Relaxed structures from a DFT study of Co on Ga's site at the perfect basal screw dislocation in GaN (P63mc)

They can include metastable forms and reference structures, such as a clean host or a free molecule. Learned potentials proposed many of the starting structures, and made any amorphous part.

The defect in the dipole's cell (CoGa287N288, net moment 4 μB), relaxed in r2SCAN:
576
Lattice="16.6421 -15.5336 1.5917 16.5744 15.5336 -1.592 0 0 12.7345" pbc="T T T"
N 23.268 7.45 -0.737
Ga 10.375 8.059 -0.582
Ga 21.433 8.105 -0.556
N 21.413 4.911 -0.485
N 12.217 7.433 -0.451
N 21.439 10.053 -0.51
Ga 12.218 5.489 -0.414
Ga 17.726 5.52 -0.371
N 17.737 7.466 -0.431
Ga 15.895 8.095 -0.399
N 15.907 10.042 -0.376
Ga 12.224 10.657 -0.431
Ga 17.741 10.689 -0.391
N 15.896 4.866 -0.338
N 17.746 12.636 -0.303
Ga 15.908 13.27 -0.254
N 12.2 2.255 -0.204
N 17.709 2.279 -0.223
Ga 15.874 2.918 -0.194
Ga 17.719 0.332 0.023
N 15.905 -0.321 0.086
Ga 12.233 0.311 0.155
N 3.867 2.28 0.228
Ga 29.751 2.912 0.239
Ga 15.922 -2.273 0.271
N 12.243 -2.923 0.369
Ga 21.494 -2.274 0.407
N 10.427 -0.328 0.362
N 26.016 2.239 0.4
Ga 10.412 -2.271 0.516
N 10.403 -5.5 0.636
Ga 7.608 2.903 0.576
N 7.611 4.85 0.635
Ga 26.051 5.488 0.606
Ga 23.318 -4.856 0.745
N 23.3 -2.909 0.806
Ga 24.22 2.902 0.845
Ga 24.203 8.091 0.839
Ga 6.703 -4.842 0.916
N 24.208 4.852 0.878
N 27.035 -5.535 1.021
N 6.693 -2.889 0.955
Ga 9.443 5.479 0.984
N 9.435 7.426 0.993
N 20.496 7.482 1.049
Ga 20.483 5.543 1.113
Ga 13.137 8.08 1.148
Ga 20.506 10.688 1.101
Ga 4.859 -2.265 1.176
Ga 27.052 -2.288 1.208
N 9.392 2.242 1.24
N 20.45 2.299 1.238
N 13.143 4.851 1.197
N 18.651 4.885 1.222
Ga 14.973 5.503 1.244
N 14.979 7.45 1.192
Ga 18.656 8.109 1.155
N 13.15 10.024 1.163
N 18.667 10.054 1.189
Ga 14.982 10.677 1.221
N 28.888 -2.933 1.286
Ga 6.647 0.354 1.325
Ga 18.617 2.939 1.344
N 14.994 12.624 1.324
Ga 18.666 13.274 1.296
N 4.844 -0.316 1.405
N 14.959 2.267 1.414
Ga 13.125 2.906 1.377
N 27.121 -0.35 1.465
N 32.563 -0.315 1.518
Ga 1.166 0.335 1.515
Ga 28.902 0.312 1.531
Ga 20.441 0.362 1.55
N 18.65 -0.314 1.63
Ga 14.981 0.319 1.663
N 15.016 -13.257 1.761
Ga 18.686 -12.605 1.776
N 13.165 -0.329 1.76
N 28.824 2.267 1.825
N 18.7 -10.655 1.929
Ga 15.014 -10.03 1.935
N 15.003 -2.913 1.88
Ga 13.166 -2.277 1.933
Ga 18.691 -2.269 1.875
Ga 9.444 0.315 1.946
Ga 4.798 2.932 1.859
N 13.178 -10.672 1.998
Ga 20.536 -10.016 2.018
N 15.007 -8.08 1.995
Ga 18.697 -7.435 2.016
N 18.7 -5.483 1.994
Ga 15.006 -4.863 1.981
N 20.531 -2.887 2.001
N 6.592 2.243 2.042
Ga 26.982 2.888 1.983
N 20.535 -8.068 2.115
Ga 13.165 -7.453 2.057
N 13.169 -5.503 2.062
Ga 20.542 -4.847 2.08
N 9.463 -2.907 2.15
N 9.463 -8.091 2.216
Ga 9.473 -4.856 2.24
N 26.985 4.845 2.167
Ga 6.664 5.491 2.219
Ga 24.242 -7.453 2.35
N 24.255 -5.502 2.354
Ga 24.305 -2.297 2.443
N 23.267 7.453 2.447
N 7.635 -5.49 2.484
Ga 7.643 -2.254 2.536
N 24.518 -0.438 2.471
N 23.176 2.336 2.506
Ga 23.271 5.501 2.486
Ga 26.107 -4.893 2.604
N 10.386 4.841 2.613
Ga 10.374 8.061 2.601
Ga 21.432 8.106 2.627
N 21.412 4.914 2.699
N 12.216 7.434 2.732
N 21.439 10.054 2.674
N 26.124 -2.966 2.751
N 3.928 -2.896 2.768
N 7.692 -0.313 2.758
Ga 10.373 2.9 2.83
Ga 21.359 2.985 2.789
N 15.896 4.866 2.846
Ga 12.218 5.489 2.769
Ga 17.725 5.521 2.813
N 17.736 7.466 2.753
Ga 15.895 8.096 2.785
N 15.906 10.043 2.808
Ga 12.222 10.66 2.753
Ga 17.74 10.69 2.793
Ga 29.797 -2.275 2.904
Ga 23.065 0.476 2.887
N 17.744 12.637 2.881
Ga 15.906 13.27 2.931
Ga 3.91 0.346 3.049
N 12.2 2.255 2.979
N 17.708 2.279 2.96
Ga 15.874 2.918 2.989
N 2.091 -0.311 3.08
N 29.827 -0.327 3.104
Ga 26.126 0.28 3.105
Ga 31.637 0.326 3.129
N 21.382 -0.303 3.196
Ga 17.721 0.331 3.203
N 17.768 -13.252 3.348
N 15.907 -0.321 3.267
Ga 12.233 0.312 3.339
Ga 15.935 -12.614 3.365
N 3.867 2.28 3.412
Ga 29.751 2.912 3.421
N 15.94 -10.663 3.515
Ga 17.775 -10.02 3.525
N 17.763 -2.902 3.476
Ga 15.923 -2.272 3.453
N 10.427 -0.328 3.545
N 21.464 -10.653 3.611
Ga 12.247 -10.041 3.609
N 17.772 -8.07 3.601
Ga 15.931 -7.443 3.586
N 15.933 -5.493 3.576
Ga 17.771 -4.854 3.573
N 12.243 -2.922 3.552
Ga 21.49 -2.273 3.595
N 26.016 2.245 3.582
N 12.236 -8.088 3.656
Ga 21.469 -7.437 3.722
N 21.475 -5.485 3.694
Ga 12.243 -4.869 3.658
Ga 10.412 -2.27 3.7
Ga 10.398 -7.451 3.795
N 10.403 -5.499 3.819
Ga 7.608 2.903 3.759
N 7.611 4.85 3.818
Ga 26.052 5.491 3.788
N 23.303 -8.092 3.916
Ga 23.318 -4.851 3.929
N 23.301 -2.9 3.994
Ga 24.22 2.907 4.033
Ga 24.203 8.095 4.021
Ga 6.703 -4.841 4.099
N 6.693 -2.889 4.138
N 24.208 4.856 4.061
N 27.033 -5.532 4.205
Ga 9.443 5.48 4.168
N 9.435 7.428 4.176
N 20.496 7.483 4.232
Ga 20.481 5.545 4.297
Ga 13.136 8.081 4.332
Ga 18.655 8.11 4.338
N 13.148 10.027 4.347
Ga 20.506 10.69 4.285
Ga 4.859 -2.265 4.359
Ga 27.046 -2.285 4.39
N 9.392 2.242 4.423
N 20.447 2.299 4.424
N 13.143 4.851 4.381
N 18.651 4.886 4.406
Ga 14.973 5.504 4.428
N 14.978 7.451 4.376
N 18.667 10.055 4.372
Ga 14.98 10.678 4.405
N 28.882 -2.93 4.469
Ga 6.647 0.354 4.509
Ga 18.615 2.939 4.528
N 14.989 12.625 4.508
Ga 18.666 13.275 4.479
N 4.845 -0.316 4.588
N 27.106 -0.344 4.647
N 14.959 2.267 4.598
Ga 13.125 2.906 4.561
N 32.558 -0.315 4.702
Ga 1.163 0.335 4.699
Ga 28.894 0.313 4.714
Ga 20.431 0.361 4.742
N 18.64 -0.315 4.813
Ga 14.983 0.318 4.846
N 15.015 -13.257 4.944
N 13.166 -0.328 4.943
Ga 18.686 -12.606 4.96
N 28.824 2.268 5.007
Ga 4.798 2.932 5.043
N 18.699 -10.655 5.112
Ga 15.014 -10.03 5.118
N 15.004 -2.913 5.063
Ga 13.166 -2.277 5.116
Ga 18.687 -2.269 5.058
Ga 9.444 0.315 5.13
N 13.178 -10.672 5.18
Ga 20.536 -10.016 5.201
N 15.008 -8.08 5.178
Ga 13.166 -7.452 5.24
Ga 18.696 -7.436 5.2
N 13.17 -5.502 5.245
N 18.698 -5.484 5.178
Ga 15.007 -4.863 5.164
N 20.527 -2.893 5.183
N 6.592 2.243 5.226
Ga 26.986 2.896 5.161
N 20.535 -8.068 5.298
Ga 20.54 -4.851 5.263
N 9.464 -2.905 5.333
N 26.987 4.851 5.348
N 9.463 -8.088 5.4
Ga 9.473 -4.854 5.423
Ga 6.664 5.49 5.402
Ga 24.241 -7.453 5.533
N 24.254 -5.501 5.538
Ga 24.3 -2.292 5.635
N 23.266 7.461 5.629
N 7.635 -5.487 5.667
Ga 7.643 -2.254 5.72
N 23.176 2.335 5.692
Ga 23.269 5.513 5.666
Ga 26.105 -4.89 5.787
N 24.497 -0.436 5.76
N 10.386 4.841 5.796
Ga 10.373 8.063 5.785
Ga 21.431 8.109 5.811
N 26.119 -2.962 5.935
N 7.692 -0.312 5.941
N 21.413 4.916 5.882
N 12.215 7.435 5.916
N 17.737 7.466 5.937
N 21.438 10.056 5.857
Ga 12.22 10.662 5.937
N 3.927 -2.895 5.951
Ga 10.373 2.9 6.013
Ga 21.361 2.987 5.971
N 15.896 4.866 6.029
Ga 12.217 5.49 5.953
Ga 17.725 5.521 5.997
Ga 15.895 8.096 5.968
N 15.906 10.043 5.991
Ga 17.741 10.69 5.976
Ga 29.792 -2.273 6.088
N 17.707 2.279 6.145
N 17.745 12.637 6.064
Ga 15.907 13.271 6.113
Ga 3.91 0.346 6.231
Ga 23.048 0.49 6.192
N 12.2 2.255 6.163
Ga 15.873 2.918 6.173
N 2.091 -0.31 6.262
N 29.815 -0.325 6.29
Ga 26.131 0.295 6.287
Ga 31.63 0.325 6.314
N 21.354 -0.315 6.371
Ga 17.72 0.331 6.389
N 17.767 -13.252 6.531
Ga 15.933 -12.614 6.548
N 15.906 -0.321 6.452
Ga 12.233 0.311 6.522
Ga 15.922 -2.272 6.637
N 3.866 2.28 6.595
Ga 29.749 2.911 6.606
N 15.939 -10.664 6.699
Ga 17.774 -10.021 6.709
N 12.244 -2.922 6.736
N 17.762 -2.902 6.66
N 10.427 -0.328 6.729
N 21.464 -10.653 6.794
Ga 12.249 -10.038 6.792
N 12.238 -8.086 6.839
N 17.772 -8.071 6.785
Ga 15.93 -7.443 6.77
N 15.932 -5.493 6.76
Ga 12.243 -4.868 6.841
Ga 17.77 -4.854 6.757
Ga 21.479 -2.277 6.778
N 26.023 2.257 6.76
Ga 21.468 -7.44 6.905
N 21.472 -5.488 6.878
Ga 10.412 -2.27 6.883
Ga 7.608 2.903 6.943
Ga 10.399 -7.447 6.977
N 10.403 -5.497 7.002
N 7.611 4.85 7.002
Ga 26.059 5.502 6.971
N 23.303 -8.092 7.099
Ga 23.314 -4.858 7.113
N 23.293 -2.906 7.18
Ga 24.235 2.945 7.193
N 24.216 4.883 7.235
Ga 24.204 8.093 7.207
Ga 6.703 -4.841 7.283
N 6.693 -2.888 7.322
N 27.031 -5.53 7.388
Ga 9.443 5.479 7.351
N 9.435 7.426 7.359
N 20.496 7.483 7.416
Ga 4.859 -2.265 7.543
Ga 20.483 5.545 7.481
Ga 13.137 8.081 7.515
Ga 18.656 8.11 7.522
N 13.149 10.026 7.528
Ga 20.506 10.69 7.469
Ga 27.037 -2.28 7.574
N 9.392 2.242 7.607
N 20.447 2.296 7.607
N 13.143 4.851 7.564
N 18.651 4.885 7.589
Ga 14.973 5.504 7.612
N 14.978 7.451 7.56
N 18.667 10.055 7.556
Ga 14.982 10.678 7.588
N 28.875 -2.926 7.655
Ga 6.647 0.354 7.693
Ga 13.125 2.906 7.744
Ga 18.617 2.938 7.712
N 14.992 12.624 7.69
Ga 18.666 13.275 7.663
N 4.845 -0.316 7.772
N 27.084 -0.337 7.845
N 14.959 2.267 7.782
N 32.56 -0.315 7.882
Ga 1.164 0.335 7.881
Ga 28.884 0.313 7.906
Ga 20.438 0.354 7.935
N 18.64 -0.315 8.001
Ga 14.982 0.318 8.03
N 15.012 -13.257 8.128
Ga 18.685 -12.606 8.143
N 13.165 -0.328 8.127
N 15.004 -2.913 8.247
Ga 18.687 -2.269 8.244
N 28.822 2.268 8.193
Ga 4.798 2.931 8.226
N 18.699 -10.656 8.296
Ga 15.013 -10.031 8.302
Ga 15.006 -4.863 8.348
Ga 13.166 -2.277 8.3
Ga 9.444 0.315 8.313
Ga 26.984 2.895 8.348
N 13.177 -10.672 8.365
Ga 20.536 -10.017 8.385
N 15.007 -8.08 8.362
Ga 13.165 -7.451 8.424
Ga 18.695 -7.437 8.384
N 13.169 -5.502 8.429
N 18.697 -5.486 8.361
Ga 20.539 -4.853 8.448
N 20.523 -2.897 8.368
N 6.592 2.243 8.409
N 20.534 -8.069 8.482
N 9.464 -2.906 8.517
N 26.985 4.849 8.533
N 9.467 -8.081 8.583
Ga 9.473 -4.855 8.607
Ga 6.664 5.489 8.586
Ga 24.242 -7.456 8.717
N 24.253 -5.504 8.721
Ga 24.281 -2.325 8.82
N 23.205 2.376 8.828
N 23.267 7.454 8.815
N 7.635 -5.487 8.851
Ga 7.643 -2.254 8.904
Ga 23.273 5.501 8.854
Ga 26.104 -4.891 8.972
N 24.453 -0.433 8.98
N 10.386 4.841 8.979
Ga 10.374 8.061 8.967
Ga 21.433 8.106 8.995
N 21.438 10.054 9.041
N 26.111 -2.957 9.12
N 3.928 -2.895 9.135
N 7.692 -0.313 9.125
Co 22.996 0.532 9.117
Ga 21.369 2.981 9.148
N 21.414 4.913 9.066
Ga 12.218 5.489 9.136
N 12.216 7.435 9.099
N 17.737 7.466 9.12
Ga 12.224 10.659 9.12
Ga 10.373 2.899 9.197
N 15.896 4.866 9.213
Ga 17.726 5.52 9.18
Ga 15.895 8.096 9.152
N 15.907 10.042 9.174
Ga 17.741 10.689 9.16
N 17.746 12.637 9.247
Ga 29.796 -2.273 9.27
N 12.2 2.255 9.347
N 17.707 2.278 9.329
Ga 15.908 13.27 9.296
N 2.091 -0.31 9.445
Ga 3.91 0.346 9.415
Ga 15.873 2.918 9.357
N 29.826 -0.326 9.467
Ga 26.132 0.295 9.512
Ga 31.637 0.326 9.494
N 15.904 -0.322 9.636
N 21.375 -0.33 9.568
Ga 17.718 0.33 9.572
N 17.766 -13.252 9.715
Ga 15.933 -12.614 9.731
Ga 12.233 0.311 9.706
N 17.761 -2.903 9.845
Ga 15.922 -2.273 9.822
N 3.866 2.28 9.779
Ga 29.75 2.912 9.79
N 15.938 -10.664 9.882
Ga 17.774 -10.021 9.893
N 15.932 -5.493 9.944
Ga 17.77 -4.855 9.941
N 12.244 -2.922 9.92
N 10.427 -0.328 9.913
N 26.024 2.246 9.949
N 21.464 -10.653 9.978
Ga 12.248 -10.039 9.977
N 12.237 -8.087 10.023
N 17.771 -8.071 9.969
Ga 15.93 -7.444 9.953
Ga 12.243 -4.869 10.026
Ga 21.482 -2.277 9.963
Ga 21.467 -7.442 10.09
N 21.469 -5.491 10.063
Ga 10.412 -2.271 10.067
Ga 7.608 2.903 10.127
Ga 10.399 -7.449 10.164
N 10.403 -5.498 10.187
N 7.612 4.85 10.186
Ga 26.051 5.488 10.158
N 23.303 -8.093 10.283
Ga 23.313 -4.866 10.298
N 23.289 -2.92 10.363
Ga 24.221 2.892 10.386
N 24.21 4.85 10.426
Ga 24.203 8.091 10.39
Ga 6.703 -4.841 10.467
N 6.693 -2.889 10.506
Ga 9.443 5.478 10.535
N 9.436 7.426 10.543
N 27.034 -5.532 10.569
N 20.496 7.482 10.6
Ga 4.859 -2.265 10.727
N 13.143 4.851 10.748
Ga 20.483 5.543 10.664
N 14.979 7.45 10.743
Ga 13.137 8.079 10.699
Ga 18.656 8.109 10.706
N 13.15 10.024 10.713
N 18.667 10.054 10.74
Ga 20.507 10.689 10.652
N 28.885 -2.932 10.836
Ga 27.05 -2.284 10.762
N 9.392 2.242 10.791
N 20.451 2.295 10.786
N 18.652 4.884 10.773
Ga 14.973 5.503 10.795
Ga 14.982 10.677 10.771
Ga 18.666 13.274 10.847
Ga 6.647 0.354 10.876
Ga 13.125 2.906 10.928
Ga 18.618 2.938 10.893
N 14.995 12.623 10.874
N 4.845 -0.316 10.955
N 27.128 -0.348 11.021
N 14.959 2.267 10.966
N 32.562 -0.315 11.066
Ga 1.166 0.335 11.065
Ga 28.907 0.314 11.086
Ga 20.429 0.353 11.098
N 18.637 -0.316 11.186
Ga 14.982 0.318 11.214
N 15.014 -13.257 11.312
Ga 18.686 -12.606 11.327
N 13.165 -0.329 11.311
N 15.003 -2.913 11.431
Ga 18.687 -2.27 11.428
N 28.825 2.268 11.378
Ga 4.798 2.931 11.41
N 13.177 -10.672 11.548
N 18.699 -10.656 11.48
Ga 15.013 -10.031 11.486
N 15.007 -8.08 11.546
N 18.697 -5.485 11.546
Ga 15.006 -4.863 11.532
Ga 13.166 -2.277 11.484
Ga 9.444 0.315 11.497
Ga 26.984 2.887 11.539
Ga 20.536 -10.017 11.569
Ga 13.165 -7.453 11.608
Ga 18.696 -7.436 11.568
N 13.169 -5.503 11.613
Ga 20.539 -4.851 11.633
N 20.525 -2.893 11.556
N 6.592 2.243 11.593
N 20.534 -8.07 11.667
N 9.463 -2.906 11.701
N 26.985 4.843 11.718
N 9.464 -8.091 11.767
Ga 9.473 -4.855 11.791
Ga 6.664 5.49 11.77
Ga 24.242 -7.456 11.901
N 24.256 -5.506 11.905
N 7.635 -5.489 12.035
Ga 24.308 -2.308 11.995
N 24.54 -0.455 11.987
N 23.183 2.343 12.047
Ga 23.272 5.497 12.036
Ga 7.643 -2.254 12.087
Ga 26.109 -4.896 12.156
N 10.386 4.841 12.163
N 26.129 -2.971 12.304
N 3.928 -2.895 12.319
N 7.692 -0.313 12.309
Ga 23.068 0.468 12.318
Ga 21.363 2.982 12.335
Ga 10.373 2.9 12.381
Ga 29.798 -2.275 12.454
N 2.091 -0.311 12.629
Ga 3.91 0.346 12.599
N 21.396 -0.303 12.738
N 29.833 -0.328 12.654
Ga 26.123 0.271 12.673
Ga 31.641 0.326 12.68
N 17.767 -13.252 12.899
Ga 15.934 -12.614 12.915
N 17.762 -2.902 13.03
N 15.939 -10.664 13.066
Ga 17.775 -10.021 13.077
Ga 15.93 -7.443 13.137
N 15.932 -5.493 13.127
Ga 17.77 -4.854 13.125
N 21.464 -10.653 13.162
Ga 12.247 -10.041 13.161
N 12.236 -8.088 13.207
N 17.772 -8.071 13.153
N 21.474 -5.487 13.246
Ga 12.242 -4.87 13.209
Ga 10.397 -7.452 13.346
Ga 21.469 -7.439 13.273
N 23.303 -8.093 13.467
